{"compound": "SiO2(101) (α-cristobalite, 4.9 single silanols/nm²)", "system": "band of the Hf-O stretch of OH bonded to Al and Hf (mixed with the Al-O stretch of OH bonded to Al and Hf; one mode per cell) at the reacting site after the step Hf-O-H* + AlMe3 → Hf-O-AlMe2* + CH4 (earlier: HfCl4 binds at O-H and loses Cl as HCl, then H2O replaces the grafted group's Cl with OH, releasing HCl (three times)), 1.6 nm² cell", "method": "DFT-PBEsol", "remark": "the product may have lower forms", "⟨d⟩ of the stretching bonds [Å]": 2.075}
{"compound": "β-Si3N4(0001) covered with NH2 (6.0 nm⁻²) and NH (6.0 nm⁻²)", "system": "band of the N-H stretch of weakly hydrogen-bonded NH bonded to Ru and Si (one mode per cell) at the reacting site after the step N-H* + RuCp2 → N-Ru(C5H5)* + CpH, 1.5 nm² cell", "method": "r²SCAN+rVV10", "remark": "the product may have lower forms", "⟨d⟩ of the stretching bonds [Å]": 1.011, "Cartesian force constant of the bonded pair projected onto the bond axis [eV/Å²]": 41.8, "H-bond contact distance between H and N [Å]": 2.36}